Computed values

When orthorhombic Zr4Hf4Sc3 (No. 71) is calculated with PBEsol, the Debye temperature (elastic) is 251.4 K.

We ran rev-vdW-DF2 on a (10-10) film of AlAuNiZr (thickness: approx. 11 Å) and found that its electronic density of states near the Fermi level (within about 0.2 eV) is 0.660 states/eV per atom.

When Mg3Zr4 (P63/m) is calculated with r²SCAN, the volume is 22.7 A^3/atom.

We ran r²SCAN on trigonal GaCo2Ge2 (No. 164) and found that its E_form is -0.08 eV atom⁻¹.

When a sheet of monoclinic GaIn2TeSe2 (No. 8) (2L) is calculated with HSE06+D3, the cleavage energy E_cl is 0.19 J m⁻².

When Ge substituting for Nb in ScNbO4 (Pnc2) (1 in 8) is calculated with r²SCAN+rVV10, the total magnetization of the cell is 1 Bohr magnetons and the largest on-site spin moment is 0.256 Bohr magnetons.

When tetragonal FeUAs2 (No. 129) is calculated with r²SCAN (remark: doubtful: the run may have ended in a false, metastable or unconverged electronic or spin state), the electronic density of states near the Fermi level (within about 0.4 eV) is 0.973 states/eV per atom, the spin polarization near the Fermi level is 21.59 % and the largest on-site spin moment is 0.991 Bohr magnetons.

We ran PBEsol on Ni2SnSb (P-6m2) and found that its Debye temperature (elastic) is 334.6 K.

We ran r²SCAN+rVV10 on orthorhombic Pt2Mo (No. 71) (remark: doubtful: it includes the strain energy of another functional's geometry) and found that its E_form is -0.39 eV atom⁻¹.

We ran optB88-vdW on a sheet of tetragonal Au2BrI (No. 101) (4L) (remark: doubtful: the gap is so narrow that the bands may be inverted) and found that its hole eff. mass (directional harmonic avg.) is 0.496 m_e.

When a (110)-oriented surface of tetragonal CrMo4 (No. 87) (14.6 Å thick film) is calculated with HSE06, the electronic density of states near the Fermi level (within about 0.2 eV) is 0.579 states/eV per atom.

We ran PBEsol on CaAu2In (P63/mmc) and found that its bulk modulus B is 82 GPa.

When NiPdAl2 (P21) is calculated with PBEsol, the electronic density of states near the Fermi level (within about 0.4 eV) is 0.339 states/eV per atom and the enthalpy of mixing ΔH_mix from the P213 end members PdAl and NiAl is 28.37 meV atom⁻¹.

We ran PET-OMat-S (machine-learned potential) on tetragonal Al3Cu4W (No. 123) (remark: doubtful: it relaxed to a cell whose proportions differ from the given one's by over 8%) and found that its lowest zone-center optical phonon frequency (negative if imaginary) is 72.41 cm⁻¹.

We ran PBEsol on a (010)-oriented surface of monoclinic NbCrCa2O6 (No. 14) (8.2 Å thick film) (remark: not the ground state) and found that its magnetic moment per atom is 0.30 Bohr magnetons per atom.

When A15 Nb3Si (Pm-3n) is calculated with rVV10, the electronic density of states near the Fermi level (within about 0.4 eV) is 1.085 states/eV per atom.